* Sr2VGeO6 [Fm-3m]: PBEsol+DMFT largest screened d-shell local moment in the paramagnetic phase 0.982 μB, largest equal-time local magnetic moment of any d shell 1.536 μB
* LiHgPS4 [I-4]: hybrid DFT (HSE06) calculated Eg (direct) 3.574 eV, hole effective mass (harmonic mean over directions) 0.977 mₑ
* Hg2InAlCl4 [Cm]: PET-OMat-S (machine-learned potential) (remark: doubtful: it relaxed to a cell whose proportions differ from the given one's by over 8%) bulk modulus B 4 GPa
* GaBi3Se2Te4 [Imm2]: DFT (PBEsol) formation energy per atom -0.10 eV/atom
* AgTlMnTe2 [F222]: TASK maximum local spin moment 4.471 μB
* YV2O6 [P-31m]: PET-OMat-S (machine-learned potential) V/N 11.9 Å³/atom
* Cd9Li [Pmmm]: DFT (r2SCAN) electronic density of states near the Fermi level (within about 0.2 eV) 0.315 states/eV per atom
* Sr2Cu2MgO2Se2 [I4/mmm], at 8 GPa: DFT (PBEsol) hole effective mass (harmonic mean over directions) 0.494 mₑ
* ScTiMn4 [F-43m], parallel (FM) spin order: DFT (r2SCAN) net spin moment 0.60 Bohr magnetons per atom
* TiFe2Ga [Fm-3m], +1.5% biaxial strain in (001), no Poisson relaxation: DFT (r2SCAN) (remark: doubtful) mean carrier speed at the Fermi energy 2.410 10⁵ m/s, spin polarization near EF -53.50 %, maximum local spin moment 2.237 μB, energy difference ΔE with respect to the unstrained lattice 14.97 meV/atom, mean in-plane stress (negative in compression) -8.421 GPa
* Cu2CdSiSe2Te2 [Fmm2], (100) in-plane biaxial strain of -2.25%: hybrid DFT (HSE06) V/N 24.7 Å³/atom
* AgCu4CoSn2 [Pmm2], (010) in-plane biaxial strain of +1%: DFT (r2SCAN) electronic density of states near the Fermi level (within about 0.2 eV) 0.302 states/eV per atom, spin polarization near EF -13.65 %, maximum local spin moment 1.687 μB, energy difference ΔE with respect to the unstrained lattice -9.519 meV/atom, mean in-plane stress (negative in compression) 0.876 GPa